GGA-PBE predicts that a (0001) film of Li3Bi (about 8 Å thick, with K for the outermost Li) has an average nearest-neighbor distance of 2.986 Å, a separation of the outermost nuclei along the surface normal of 8.519 Å and a d$_{NN}$ between a substituted site and the rest of the film of 3.454 Å.
PBE+D3(BJ) gives a nanosheet of monoclinic VSnS$_{4}$ [P2/m, #10] (1-layer-thick film) an average nearest-neighbor distance of 2.419 Å, a separation of the outermost nuclei along the surface normal of 2.897 Å, an a-axis lattice constant of 3.433 Å and a length of lattice vector b of 6.222 Å.
GGA-PBEsol gives cubic nickel disilicide(110) [Fm-3m, #225] (11.4 Å thick film) an average nearest-neighbor distance of 2.296 Å, a film thickness (nucleus to nucleus) of 9.549 Å and a min. internuclear distance of 2.254 Å.
GGA-PBEsol gives hexagonal TiNb$_{4}$AlC$_{2}$(11-20) [P-6m2, #187] (7.7 Å thick film) an average nearest-neighbor distance of 2.277 Å, a film thickness (nucleus to nucleus) of 6.093 Å and a min. internuclear distance of 2.064 Å.
GGA-PBE gives cadmium(II) telluride(110) (9.3 Å thick film) an average nearest-neighbor distance of 2.804 Å, a film thickness (nucleus to nucleus) of 7.466 Å and a min. internuclear distance of 2.798 Å.
PBE+D3(BJ) predicts that a nanosheet of rhombohedral Hf$_{3}$S$_{5}$Te [R3, #146] (1-layer-thick film) has an average nearest-neighbor distance of 2.581 Å, a separation of the outermost nuclei along the surface normal of 3.344 Å and an a-axis lattice constant of 6.347 Å.
GGA-PBEsol predicts that the (010) surface of Cd2SnO4 [Pbam] (14.9 Å film) has an average nearest-neighbor distance of 2.106 Å, a film thickness (nucleus to nucleus) of 13.59 Å and a min. internuclear distance of 2.043 Å.
GGA-PBEsol gives C49 hafnium disilicide(001) [Cmcm, #63] (5.5 Å thick film) an average nearest-neighbor distance of 2.529 Å, a film thickness (nucleus to nucleus) of 3.841 Å and a min. internuclear distance of 2.376 Å.
GGA-PBEsol gives the (001) surface of NiO [Fm-3m] (10.2 Å film) (remark: doubtful) an average nearest-neighbor distance of 1.971 Å, a film thickness (nucleus to nucleus) of 8.509 Å and a min. internuclear distance of 1.904 Å.
PBE+D3(BJ) predicts that a nanosheet of monoclinic BiSb$_{3}$Se$_{3}$Te$_{3}$ [Cm, #8] (2 layers thick) has an average nearest-neighbor distance of 2.919 Å, a separation of the outermost nuclei along the surface normal of 16.97 Å and a mean interlayer d-spacing of 9.799 Å.
GGA-PBE predicts that the (110) surface of YScN2 [P4/mmm] (4.7 Å film) has an average nearest-neighbor distance of 2.195 Å, a film thickness (nucleus to nucleus) of 2.442 Å and a min. internuclear distance of 2.058 Å.
GGA-PBEsol gives the (100) surface of Ti2GeSi3 [C2] (4.2 Å film) an average nearest-neighbor distance of 2.461 Å, a film thickness (nucleus to nucleus) of 2.446 Å and a min. internuclear distance of 2.406 Å.